Simulation summary

Zr3Co3Ge2Si (P-6) (on the lattice of Ti3Co3Ge2Si) was studied in RPBE, where its density of states within about 0.2 eV of the Fermi level equals 0.626 states/eV per atom.
Within PET-MAD-S 1.6 (machine-learned potential), SnGe2N4 (Imma) is found to have a volume of 11.0 Å³/atom.
monoclinic InGa₂Al₃N₆ (Cm) was studied in DFT-PBEsol, where its volume equals 11.5 Å³/atom.
Zn2SSe (P3m1) (+1% biaxial strain in the (0001) plane) was studied in SevenNet-l3i5 (machine-learned potential), where its volume equals 22.3 Å³/atom.
orthorhombic Al₄PAs₃ (Amm2) was studied in GW (G0W0 from PBE), where its theoretical smallest direct gap equals 2.017 eV.
Within PET-OMat-S (machine-learned potential), cubic Ta₅W₃ (Im3̄m) is found to have a bulk modulus of 220 GPa.
Experiment gives unstrained C (diamond, Fd-3m) an electron mass of 0.386 m_e (single crystal, conductivity, time-resolved cyclotron resonance). Within PBE+D3, cubic carbon (Fd3̄m) (-2% biaxial strain in the (001) plane) is found to have a mean electron mass of 0.40 m_e.
Within PBE+D3(BJ), SnPtS4 (P2/m) (+1% biaxial strain in the (001) plane) is found to have a mean electron mass of 0.50 m_e.
Within DFT-r2SCAN, B4N3P (Cm) (+1.5% biaxial strain in the (001) plane) is found to have a hole mass (harmonic mean over directions) of 0.360 m_e, an energy relative to the unstrained cell of 6.403 meV/atom and a mean in-plane stress, positive in tension of 9.543 GPa.
Within PET-OMAD-S (machine-learned potential), tetragonal Bi₄Sn (I4/mmm) (remark: without LO-TO splitting) is found to have a top optical phonon of 78 cm-1.
Within DFT-PBE, La2CoNiSe6 (R-3) is found to have a volume of 21.6 Å³/atom.
TiYAl2O6 (P-3m1) (+6.75% shear strain between [1-100] and [0001]) was studied in PW91, where its spin polarisation near the Fermi level equals 100 % and its largest spin moment on one atom equals 0.838 μB.